* aqueous conversion of [Pb(C3H2O4)(H2O)3] (distorted seesaw, singlet, ligand bound by 1 carboxyl O) to [Pb(C3H2O4)(H2O)2] (seesaw, singlet, ligand bound by 2 carboxyl O), balanced by liquid water; ligand, in any protonation state: malonate: PBE0-D3(BJ)/SMD//B3LYP-D4 with no outer waters (remark: not checked against measurements) ΔG⦵ at 25 °C -9.0 kJ mol⁻¹
* Cu self-adatom on Cu(111) with 25 at.% Mn in the outermost layer: transition-state theory on RPBE with PBEsol's prefactor (remark: not checked against measurements; the added element's arrangement is assumed) adatom hop rate per path along the easy diffusion direction at 25 °C 3.5e+08 s⁻¹, adatom hop rate per path along the easy diffusion direction at 100 °C 2e+09 s⁻¹, adatom hop rate per path along the easy diffusion direction at 250 °C 1.5e+10 s⁻¹, adatom hop rate per path along the easy diffusion direction at 400 °C 4.5e+10 s⁻¹
* the gas-phase ion-pair formation e⁻ + Co(CO)2(NO)(OH2) → Co(CO)2(OH2)⁺ + NO⁻ + e⁻: PBE0-D3(BJ)//ωB97X-D3(BJ) (remark: not checked against measurements) thermochemical threshold at 0 K 7.76 eV
* Sc/V co-substituted Pca2₁ ZrO₂ (Sc on 6.25% of cation sites, V on 6.25% of cation sites), stress-free, one quasi-random Zr28Sc2V2O64 cell, single domain, axis 1 the long one and 3 along the polarization as counted from fluorite: r²SCAN+rVV10 (remark: not checked against measurements) piezoelectric stress constant e33 -2.24 C m⁻², piezoelectric stress constant e31 -2.55 C m⁻², piezoelectric stress constant e32 -2.60 C m⁻², piezoelectric stress constant e15 -0.47 C m⁻², piezoelectric stress constant e24 0.72 C m⁻²